DFT results

Task: estimate the WC result for Mo3B4 (space group Immm).
Answer: average DOS within approximately ±0.2 eV of the Fermi level 0.436 states/eV per atom

Q: What does BLYP give for trigonal RbPbSbCl6 (space group P312, trigonal)?
A: The electron effective mass m* is 0.79 mₑ.

Q: What does DFT-PBEsol give for Li2AlH5 (space group P4/mmm)?
A: The mean atomic volume is 9.9 A^3/atom.

Q: What does SCAN give for trigonal LaTiBiO6 (space group P312, trigonal)?
A: The calculated direct band gap is 2.204 eV.